First-principles data

Within r²SCAN+rVV10, the band of the bend of OH bonded to Si (mixed with the Si-O stretch of OH bonded to Si; motion of the slab's own bonds; the higher in wavenumber of 2 such; 2 modes per cell) at the reacting site after the step O-SiMe3* + AlCl3 → O-AlCl2* + SiMe3Cl (earlier: SiMe3(NMe2) binds at O-H and loses NMe2 as HNMe2) on OH-terminated α-cristobalite SiO₂(101) with 4.9 single Si-OH groups per nm² (1.6 nm² per periodic cell) (remark: the product may have lower forms) is found to have a proportion of the band due to the named motion of 54 %.